At the HSE06 on r2SCAN geometries level, a Ga atom (bonded to 4 O; 3.87 Å from the defect) at an O vacancy holding two H (charge 0; as two H on metals; the missing O was bonded to 2 In and 2 Zn; nearest metals In at 1.9 Å, In at 2.2 Å, Zn at 2.3 Å, Zn at 2.3 Å and Ga at 3.4 Å) in amorphous InGaZnO4 of low density (5.24 g/cm³) (remark: such values missed their lab check; a learned potential made the glass) shows a ⁷¹Ga quadrupole coupling constant (C_Q) of 19.0 MHz.

At the r2SCAN-D4//ωB97X-D3(BJ) level, the gas-phase electron-impact dissociative ionization (CF3)2CHOH + e⁻ → CF3⁺ + CF3CHOH + 2e⁻ (parent molecule: hexafluoroisopropanol) shows a 0 K thermochemical threshold energy of 12.56 eV.

At the DFT (r2SCAN) level, the S-vacancy pair (S_O–V_O) in α-quartz SiO2 (N↑ − N↓ equivalent to 1 μB at q = -1 and 0 μB at q = -2, higher-lying local minimum at q = -1) (remark: the same atoms are lower as another defect; it has rearranged away from the named sites; one vibration describes it poorly; from an extrapolated curve; such barriers missed their lab check, and real ones can be far lower) shows a ΔE_b for e⁻ capture (Marcus), initial charge state -1 of 0.39 eV and a Marcus-theory energy barrier to hole capture, initial charge -2 of 1.38 eV.

At the ωB97M-V//r2SCAN+rVV10 level, the reaction Al(CH3)3(g) + NH2* → NH(Al(CH3)2)* + CH4(g) (exchange with a surface group; the two bonds swap partners) at a surface Al atom on otherwise H-terminated AlN(0001) (θ(H) = 3/4, H adsorbed on a neighbouring Al atom, in-plane cell area 1.00 nm²) (remark: not checked against measurements; the surface rearranged as it relaxed) shows a reaction energy from separated reactants to separated products of -1.68 eV.

At the rev-vdW-DF2//r2SCAN+rVV10 level, the reaction Ru(dmbd)(CO)3 → C9H9O3Ru* + H* (by C-H scission; Ru(dmbd)(CO)3 = tricarbonyl(2,3-dimethylbutadiene)ruthenium) at a full inhibitor layer of acetic acid (bound by AcOH → C2H3O2* + ½ H2; 7.6 per nm²), less one molecule per cell, on clean Ru(0001) (simulation cell cross-section 1.57 nm²) (remark: not checked against measurements; a product has no bond to the surface, and might desorb) shows a reaction energy with the products still adsorbed, referenced to the separated reactants of 0.72 eV.

At the DFT (r2SCAN) level, C at the coincidence interface of Al(111) with Al2-terminated α-Al2O3(0001) (substituting for Al on the interface plane, one solute atom per 0.83 nm², matched at 3:1 surface cells, rotated by 30°, Al2O3 strained by 2.8% and 2.8%) (remark: not checked against measurements; an idealized interface, with no sites tried inside the Al2O3; the interface's composition is only metastable; an atom of the other material was displaced; the solute relaxes over 1 Å off that site) shows an energy change on moving the solute from an interstitial site in bulk Al to the segregation site of -1.67 eV.

At the hybrid DFT (HSE06) level, Cd replacing Ge (Cd_Ge) in α-GeTe (remark: this charge state isn't settled) shows a d_min(Cd–Te), q = -1 of 2.96 Å and a cadmium displacement from the lattice site in the -1 charge state of 0.04 Å.

At the DFT (r2SCAN) level, an O vacancy with added N near the interface of amorphous Al2O3 on amorphous InGaZnO4 (0.7 Å into the amorphous InGaZnO4 from interface 2) (remark: one site in one model; the glass itself may hold the carrier; the same calculation in HSE06 missed its lab check) shows an E_t − E_v (+1/0), a-InGaZnO4 of 1.03 eV.